Computed values

Mn adatom on free-standing h-BN monolayer containing a four-atom nanopore (one N and its three nearest neighbours) with one H attached to each of its 6 rim atoms by RPBE on r²SCAN+rVV10 geometries (remark: the same calculation in r2SCAN+rVV10 missed its lab check) → binding energy (at its deepest site, against the free atom, positive if bound) -0.07 eV, energy relative to the free atom (at the transition state for passing through) 1.38 eV, energy relative to an adatom on the pristine sheet (at its deepest site) -0.01 eV, energy relative to an adatom on the pristine sheet (at the transition state for passing through) 1.30 eV
α-cristobalite SiO2(101) with 4.9 single silanols per nm², O atom (in C2H7O2Si; bonded to H and O; accepting an H bond from O, donating an H bond to O) of the adsorbed product of the step O-SiMe2(NMe2)* + H2O2 → O-SiMe2(OOH)* + HNMe2 (earlier: SiMe2(NMe2)2 binds at O-H and loses NMe2 as HNMe2), coverage 0.61 per nm² by PBEsol ΔSCF on r²SCAN+rVV10 geometries (remark: not checked against measurements; the product may have lower forms; less sure, as electrons probably drifted into a level that the hole pulls down) → core-level O 1s binding-energy shift (relative to O bonded to H and O in gaseous H2O2) -1.71 eV